Calculated properties

Q: What does HSE06 ΔSCF on r2SCAN+rVV10 geometries give for an O atom (bonded to H and O; donating an H bond to N) of intact adsorbed H2O2 on pristine β-Si3N4(0001) (surface coverage 0.67 nm⁻²) (remark: not checked against measurements; the surface is metastable, as it has a lower form; at best metastable, as a reacted form is lower; less sure, as electrons probably drifted into a level that the hole pulls down)?
A: The O 1s binding energy shift relative to the O atom bonded to H and O in gas-phase H2O2 is -2.15 eV.

Q: What does PBEsol ΔSCF on HSE06 geometries give for an O atom (bonded to 3 Hf at 2.05 to 2.12 Å; 5.5 Å into the amorphous HfO2 from the interface) in a stack of bilayer of a-HfO2 on top of a-InGa3Zn2O8 (remark: atoms' shifts narrowly missed their lab check; one small model of the interface)?
A: The O 1s core-level shift with respect to the mean binding energy in the a-HfO2 interior is -0.10 eV, the ΔEB(O 1s, initial state) relative to the amorphous HfO2 interior mean is -0.08 eV and the final-state contribution to the O 1s core-level shift relative to the mean line inside the amorphous HfO2 is -0.02 eV.

Task: estimate the LAK ΔSCF on r2SCAN geometries result for an O atom (neighbours Zn at 1.92 Å (which has 3 O), Ga at 2.00 Å (4 O), Zn at 2.10 Å (5 O), In at 2.11 Å (4 O); 2.46 Å from the defect) at an O vacancy holding one H (charge +1; as H on metal; the missing O was bonded to 1 In, 1 Ga and 1 Zn; nearest metals Ga at 1.8 Å, Zn at 2.3 Å, In at 2.6 Å, Ga at 3.2 Å and Zn at 3.3 Å) in a-In–Ga–Zn–O with cation ratio In:Ga:Zn = 1:2:1 (remark: not checked against measurements; a learned potential made the glass; without the cell's charged background, about 0.2 eV higher per unit of positive charge).
Answer: XPS chemical shift ΔEb of the O 1s level relative to its mean in the defect-free film 0.61 eV

Q: What does r2SCAN ΔSCF give for the O atom (of those within 4 Å) whose 1s level changes most at interstitial H (charge -1) in amorphous InGaZnO4 (remark: not checked against measurements; a learned potential made the glass; without the cell's charged background, about 0.2 eV higher per unit of positive charge; some sites aren't minima in HSE06; some sites include a lasting rearrangement of the glass; most sites probably have a lower form)?
A: The average O 1s binding energy of the 4 sites bonded to 1 In and 2 Ga minus the average for O in the defect-free film is 0.29 eV and the O 1s core-level shift (CLS) averaged over the 5 sites with 1 In, 1 Ga and 1 Zn as bonded neighbours, referenced to the mean O binding energy in the defect-free film is -0.35 eV.

Q: What does PBEsol ΔSCF on HSE06 geometries give for an O atom (bonded to 2 Si at 1.62 to 1.64 Å with an angle of 131°; 4.7 Å from the defect's centre; 0.9 Å into the amorphous SiO2 from the Si0.75Ge0.25/SiO2 interface at the channel's upper face) at a Si vacancy with added 4 H (charge 0; 3.0 Å into the Si0.75Ge0.25 from the Si0.75Ge0.25/SiO2 interface at the channel's upper face) in a stack of HfO2/SiO2 on strained Si0.75Ge0.25(001) with the in-plane lattice constant of Si (remark: atoms' shifts narrowly missed their lab check; one small model of the interface; the alloy is an ordered stand-in)?
A: The O 1s core-electron binding energy (CEBE) minus its mean inside the amorphous SiO2 on the channel's top face without the defect is -0.57 eV, the initial-state part of the O 1s shift relative to the mean line inside the amorphous SiO2 on the channel's upper face without the defect is -0.11 eV and the final-state (screening) part of the O 1s shift relative to the mean line inside the amorphous SiO2 on the channel's upper face without the defect is -0.46 eV.

Task: estimate the PBEsol ΔSCF on HSE06 geometries result for an O atom (bonded to 3 Al at 1.74 to 1.85 Å; 4.5 Å from the defect's centre; 5.3 Å into the amorphous Al2O3 from the interface) at an O vacancy (charge 0; 3.7 Å into the amorphous Al2O3 from the interface) in a stack of bilayer of a-Al2O3 on top of a-SiO2 (remark: atoms' shifts narrowly missed their lab check; one small model of the interface).
Answer: O 1s core-level shift relative to the same atom in the defect-free structure -0.02 eV, initial-state O 1s binding energy shift relative to the same atom in the defect-free structure -0.03 eV and final-state contribution to the O 1s core-level shift relative to the same atom without the defect 0.01 eV

Task: estimate the HSE06 ΔSCF on r2SCAN geometries result for an O atom (neighbours Ga at 1.84 Å (which has 4 O), Zn at 1.88 Å (4 O), In at 2.23 Å (4 O); 3.18 Å from the defect) at an O vacancy holding one H (charge -1; as H on metal; the missing O was bonded to 2 In and 1 Ga; nearest metals In at 2.0 Å, In at 2.1 Å, Ga at 2.1 Å, Zn at 2.7 Å and Zn at 3.2 Å) in a-In–Ga–Zn–O with cation ratio In:Ga:Zn = 2:1:1 (remark: not checked against measurements; a learned potential made the glass; it may ionize in a larger cell; metals trap two of the electrons, and in HSE06 such forms are almost never as stable as charge +1; without the cell's charged background, about 0.2 eV higher per unit of positive charge).
Answer: XPS chemical shift ΔEb of the O 1s level relative to its mean in the defect-free film -0.01 eV

Task: estimate the LAK ΔSCF on r2SCAN geometries result for an O atom (of a hydroxyl; neighbours Zn at 2.00 Å (which has 5 O), Zn at 2.03 Å (4 O), Zn at 2.04 Å (3 O); H at 0.996 Å; 1.0 Å from the defect) at interstitial H (charge -1; as a hydroxyl; nearest metals Zn at 2.2 Å, Ga at 2.5 Å, Zn at 2.5 Å, Zn at 2.7 Å and Ga at 3.0 Å) in amorphous Ga-Zn oxide (Ga:Zn = 1:1) (remark: a learned potential made the glass; metals trap two of the electrons; without the cell's charged background, about 0.2 eV higher per unit of positive charge).
Answer: XPS chemical shift ΔEb of the O 1s level relative to its mean in the defect-free film 0.09 eV

Q: What does r2SCAN ΔSCF on HSE06 geometries give for an O atom (bonded to 3 Al at 1.72 to 1.91 Å; 4.0 Å from the defect's centre; 3.4 Å into the amorphous Al2O3 from the interface at the N face (000-1) of GaN) at interstitial H (charge -1; 5.2 Å into the amorphous Al2O3 from the interface at the Ga face (0001) of GaN) in a stack of Al2O3/GaN(0001) (remark: atoms' shifts narrowly missed their lab check; one small model of the interface; the glass has partly ordered; atoms move off their sites)?
A: The O 1s core-level shift relative to the same atom in the defect-free structure is -1.30 eV.

Task: estimate the r2SCAN ΔSCF result for an O atom (of a hydroxyl; neighbours In at 2.17 Å (which has 5 O), In at 2.28 Å (6 O); H at 0.970 Å; 0.97 Å from the defect) at interstitial H (charge -1; as a hydroxyl; nearest metals In at 2.6 Å, Ga at 2.7 Å, In at 2.8 Å, Ga at 2.8 Å and In at 2.8 Å) in amorphous In-Ga-Zn oxide (In:Ga:Zn = 2:2:1) (remark: a learned potential made the glass; metals trap two of the electrons, and in HSE06 such forms are almost never as stable as charge +1; includes a lasting rearrangement of the glass; without the cell's charged background, about 0.2 eV higher per unit of positive charge).
Answer: XPS chemical shift ΔEb of the O 1s level relative to its mean in the defect-free film 0.80 eV

Q: What does r2SCAN ΔSCF on HSE06 geometries give for an O atom (bonded to 1 Ga at 1.84 Å and 2 In at 2.11 to 2.26 Å; 1.5 Å from the defect's centre; 5.0 Å into the amorphous InGaZnO4 from the interface) at interstitial H (charge +1; 4.0 Å into the amorphous InGaZnO4 from the interface) in a stack of bilayer of a-HfO2 on top of a-InGaZnO4 (remark: atoms' shifts narrowly missed their lab check; one small model of the interface)?
A: The O 1s core-level shift with respect to the mean binding energy in the interior of a-InGaZnO4 without the defect is 0.23 eV.

Q: What does PBEsol ΔSCF on r2SCAN+rVV10 geometries give for an O atom (bonded to C and Ga; accepting 2 H bonds from O) of intact adsorbed GaMe2(OiPr) on (101) surface of α-cristobalite SiO2 with a single-silanol density of 4.9 nm⁻² (surface coverage 0.61 nm⁻²) (remark: not checked against measurements)?
A: The core-level O 1s binding-energy shift (relative to O bonded to C and Ga in gaseous GaMe2(OiPr)) is 0.36 eV.

Q: What does HSE06 ΔSCF on r2SCAN+rVV10 geometries give for an O atom (bonded to C, and to Ga of the surface; one of 2 alike) of intact adsorbed CO2 on bare GaN(10-10) (coverage 1.01 per nm²) (remark: not checked against measurements)?
A: The O 1s binding energy shift relative to O bonded to C in gas-phase CO2 is -4.93 eV.

Task: estimate the r2SCAN ΔSCF result for the complex formed by P substituting for Si and a vacancy on the Hf sublattice (P_Si–V_Hf) in HfSiO4 (I4_1/amd) (charge -3, atom: O with 1 Si at 1.58 Å and 1 Hf at 2.05 Å, 2.2 Å from the defect) (remark: such values missed their lab check).
Answer: O 1s core-electron binding energy shift (ΔCEBE) relative to the pristine lattice -2.17 eV, O 1s initial-state CLS vs. defect-free bulk -2.21 eV and screening contribution to the O 1s binding-energy shift with respect to the pristine crystal 0.04 eV

Q: What does r2SCAN ΔSCF on r2SCAN+rVV10 geometries give for an O atom (bonded to C, and to Al of the surface) of intact adsorbed acetylacetone (enol) on hydroxylated α-Al2O3(0001) substrate with 5.1 × 10¹⁴ terminal and 5.1 × 10¹⁴ bridging OH groups per cm² (surface coverage 0.73 nm⁻²) (remark: not checked against measurements; a bond of the surface opens)?
A: The core-level shift (CLS) of O 1s with respect to O bound to C in the free acetylacetone molecule is 1.28 eV, the initial-state part of the O 1s shift (relative to O bonded to C in gaseous Hacac) is 2.17 eV and the final-state effect on the O 1s binding-energy shift with respect to O bonded to C in gaseous acetylacetone is -0.89 eV.

Task: estimate the HSE06 ΔSCF on r2SCAN+rVV10 geometries result for an O atom (in C5H7O2; bonded to C, and to 2 La of the surface) of reacted acetylacetone (enol) (split into C5H7O2 (on La) and H (on O)) on bare (0001)-oriented slab of hexagonal La2O3 (surface coverage 0.83 nm⁻²) (remark: not checked against measurements; other products may be lower; a little less sure, as it converged slowly).
Answer: core-level shift (CLS) of O 1s with respect to O bound to C in the free acetylacetone molecule -1.07 eV